DFT results

1. am-InGaZnO4, Zn atom (bonded to 5 O; 3.69 Å from the defect) at interstitial H (charge -1; as H on metal; nearest metals In at 1.9 Å, Ga at 2.0 Å, Zn at 2.6 Å, Ga at 3.1 Å and Zn at 3.4 Å): r²SCAN (remark: such values missed their lab check; a learned potential made the glass; usually not the lowest form at this charge; the sign means little, as η is near 1) quadrupole coupling C_Q of ⁶⁷Zn 18.2 MHz, field-gradient asymmetry η 0.92
2. amorphous Ga-Zn oxide (Ga:Zn = 1:1), Zn atom (bonded to 4 O; 3.83 Å from the defect) at an O vacancy (charge 0; the missing O was bonded to 2 Ga and 1 Zn; nearest metals Zn at 1.6 Å, Ga at 1.6 Å, Ga at 2.7 Å, Zn at 3.7 Å and Ga at 3.7 Å): r²SCAN (remark: such values missed their lab check; a learned potential made the glass; the sign means little, as η is near 1) quadrupole coupling C_Q of ⁶⁷Zn -19.3 MHz, field-gradient asymmetry η 0.99
3. a-In–Ga–Zn–O with cation ratio In:Ga:Zn = 1:1:4, Zn atom (bonded to 5 O at 1.91 to 2.19 Å), quenched, defect-free, sample ID 3: r2SCAN with semicore states (remark: such values missed their lab check; a learned potential made the glass) quadrupole coupling C_Q of ⁶⁷Zn -14.7 MHz
4. amorphous In-Ga-Zn oxide (In:Ga:Zn = 2:1:2), Zn atom (bonded to 4 O; 2.80 Å from the defect) at interstitial H (charge +1; as a hydroxyl; nearest metals Ga at 2.4 Å, In at 2.4 Å, In at 2.7 Å, Zn at 2.8 Å and Zn at 3.0 Å): HSE06 on r2SCAN geometries (remark: such values missed their lab check; a learned potential made the glass) quadrupole coupling C_Q of ⁶⁷Zn -13.5 MHz
5. a-Ga-Zn-O (cation ratio Ga:Zn = 1:2), Zn atom (bonded to 4 O at 1.92 to 2.12 Å), quenched, defect-free, sample ID 1: r²SCAN (remark: such values missed their lab check; a learned potential made the glass) quadrupole coupling C_Q of ⁶⁷Zn -19.9 MHz, field-gradient asymmetry η 0.60
6. a-In–Ga–Zn–O with cation ratio In:Ga:Zn = 1:3:6, Zn atom (bonded to 5 O; 3.91 Å from the defect) at an O vacancy holding one H (charge -1; as H on metal; the missing O was bonded to 2 Ga and 2 Zn; nearest metals Ga at 1.3 Å, Zn at 1.8 Å, Zn at 2.0 Å, Zn at 3.1 Å and Ga at 3.6 Å): HSE06 on r2SCAN geometries (remark: such values missed their lab check; a learned potential made the glass; metals trap two of the electrons, and in HSE06 such forms are almost never as stable as charge +1; includes a lasting rearrangement of the glass) quadrupole coupling C_Q of ⁶⁷Zn 17.4 MHz
7. a-In-Zn-O (cation ratio In:Zn = 1:5), Zn atom (bonded to 3 O and 1 H; to 4 O without the defect; 1.81 Å from the defect) at an O vacancy holding one H (charge +1; as H on metal; the missing O was bonded to 4 Zn; nearest metals Zn at 2.0 Å, Zn at 2.1 Å, Zn at 2.2 Å, Zn at 2.6 Å and Zn at 3.6 Å): HSE06 on r2SCAN geometries (remark: such values missed their lab check; a learned potential made the glass; includes a lasting rearrangement of the glass) quadrupole coupling C_Q of ⁶⁷Zn -26.4 MHz
8. amorphous In-Ga-Zn oxide (In:Ga:Zn = 1:1:2), Zn atom (bonded to 4 O at 1.96 to 2.15 Å), defect-free, quenched sample 2: HSE06 on r2SCAN geometries (remark: such values missed their lab check; a learned potential made the glass) quadrupole coupling C_Q of ⁶⁷Zn 19.4 MHz